When a pair of neutral Rh and Cd atoms in vacuum (lowest electronic state found, relative to the separate atoms) is calculated with scalar-relativistic LDA (remark: not checked against measurements), the pair interaction energy at an interatomic distance of 0.8 Å is 583.5 eV, the pair interaction energy at an interatomic distance of 0.9 Å is 356.1 eV, the pair interaction energy at an interatomic distance of 1 Å is 226.8 eV, the pair interaction energy at an interatomic distance of 1.1 Å is 146.8 eV, the pair interaction energy at an interatomic distance of 1.2 Å is 94.97 eV and the pair interaction energy at an interatomic distance of 1.3 Å is 61.20 eV. When an isolated pair of neutral Kr and Tc atoms (lowest electronic state found, relative to the separate atoms) is calculated with scalar-relativistic r2SCAN (remark: not checked against measurements), the pair interaction energy at an interatomic distance of 0.3 Å is 9580.4 eV, the pair interaction energy at an interatomic distance of 0.35 Å is 6405.5 eV, the pair interaction energy at an interatomic distance of 0.4 Å is 4507.8 eV, the pair interaction energy at an interatomic distance of 0.45 Å is 3256.7 eV, the pair interaction energy at an interatomic distance of 0.5 Å is 2322.1 eV and the pair interaction energy at an interatomic distance of 0.6 Å is 1263.4 eV. We ran scalar-relativistic Hartree-Fock on a pair of neutral S and Bi atoms in vacuum (lowest electronic state found, relative to the separate atoms) (remark: not checked against measurements; lacks spin-orbit coupling, which matters here) and found that its pair interaction energy at an interatomic distance of 1.6 Å is 14.47 eV, its pair interaction energy at an interatomic distance of 1.8 Å is 4.845 eV, its pair interaction energy at an interatomic distance of 2 Å is 0.828 eV and its pair interaction energy at an interatomic distance of 2.2 Å is -0.515 eV. We ran scalar-relativistic PBE0 on an isolated pair of neutral Fe and Hg atoms (lowest electronic state found, relative to the separate atoms) (remark: not checked against measurements) and found that its pair interaction energy at an interatomic distance of 0.8 Å is 446.7 eV, its pair interaction energy at an interatomic distance of 0.9 Å is 272.2 eV, its pair interaction energy at an interatomic distance of 1 Å is 172.7 eV, its pair interaction energy at an interatomic distance of 1.1 Å is 112.1 eV, its pair interaction energy at an interatomic distance of 1.2 Å is 73.99 eV and its pair interaction energy at an interatomic distance of 1.3 Å is 49.63 eV. When a pair of neutral Cl and Au atoms in vacuum (lowest electronic state found, relative to the separate atoms) is calculated with scalar-relativistic r2SCAN (remark: not checked against measurements), the pair interaction energy at an interatomic distance of 0.7 Å is 622.8 eV, the pair interaction energy at an interatomic distance of 0.8 Å is 372.4 eV, the pair interaction energy at an interatomic distance of 0.9 Å is 224.7 eV, the pair interaction energy at an interatomic distance of 1 Å is 138.2 eV, the pair interaction energy at an interatomic distance of 1.1 Å is 86.31 eV and the pair interaction energy at an interatomic distance of 1.2 Å is 54.11 eV. When an isolated pair of neutral S and Ba atoms (lowest electronic state found, relative to the separate atoms) is calculated with scalar-relativistic LDA (remark: not checked against measurements), the pair interaction energy at an interatomic distance of 1.2 Å is 75.15 eV, the pair interaction energy at an interatomic distance of 1.3 Å is 49.62 eV, the pair interaction energy at an interatomic distance of 1.4 Å is 31.79 eV, the pair interaction energy at an interatomic distance of 1.5 Å is 19.91 eV, the pair interaction energy at an interatomic distance of 1.6 Å is 11.89 eV and the pair interaction energy at an interatomic distance of 1.8 Å is 2.355 eV. We ran scalar-relativistic Hartree-Fock on a pair of neutral K and Ti atoms in vacuum (lowest electronic state found, relative to the separate atoms) (remark: not checked against measurements) and found that its pair interaction energy at an interatomic distance of 0.2 Å is 8086.9 eV, its pair interaction energy at an interatomic distance of 0.25 Å is 5166.4 eV, its pair interaction energy at an interatomic distance of 0.3 Å is 3398.8 eV, its pair interaction energy at an interatomic distance of 0.35 Å is 2329.8 eV, its pair interaction energy at an interatomic distance of 0.4 Å is 1648.8 eV and its pair interaction energy at an interatomic distance of 0.45 Å is 1198.0 eV. We ran scalar-relativistic Hartree-Fock on an isolated pair of neutral Ba and Pb atoms (lowest electronic state found, relative to the separate atoms) (remark: not checked against measurements) and found that its pair interaction energy at an interatomic distance of 0.4 Å is 9543.3 eV, its pair interaction energy at an interatomic distance of 0.45 Å is 6726.2 eV, its pair interaction energy at an interatomic distance of 0.5 Å is 4901.9 eV, its pair interaction energy at an interatomic distance of 0.6 Å is 2737.1 eV, its pair interaction energy at an interatomic distance of 0.7 Å is 1603.6 eV and its pair interaction energy at an interatomic distance of 0.8 Å is 989.6 eV.